[Zn(C₄H₄O₆)(OH)(H₂O)₃]⁻ dissolved in water (distorted trigonal bipyramidal, singlet, ligand bound by 1 carboxyl O, protonated at alcohol O ×2; ligand, in any protonation state: L-tartrate) was studied in B3LYP-D4/C-PCM with no outer waters, where its bond length from Zn to the ligand's carboxyl O equals 2.029 Å, its bond length from Zn to hydroxide equals 1.908 Å, its shortest bond length from Zn to water equals 2.100 Å and its longest bond length from Zn to water equals 2.225 Å.
aqueous [Zn(C4H2O4)(H2O)5] (octahedral, singlet, ligand bound by 1 carboxyl O; ligand, in any protonation state: maleate) was studied in B3LYP-D4/C-PCM with no outer waters, where its bond length from Zn to the ligand's carboxyl O equals 2.038 Å, its shortest bond length from Zn to water equals 2.137 Å and its longest bond length from Zn to water equals 2.157 Å.